With r²SCAN+U, we obtain for Fe₄LaNd₃O₁₂ in Pm a formation energy of -2.81 eV/atom. Calculations on Hf₃Ir₂Pt₇ in P4/mmm with r2SCAN yield a formation energy of -1.07 eV/atom. Calculations on Cr₂Cu₅Fe₃S₁₀ in P1 with r2SCAN yield a formation energy of -0.60 eV/atom. Calculations on BeSiZr in P6₃/mmc with r2SCAN yield a formation energy of -0.79 eV/atom.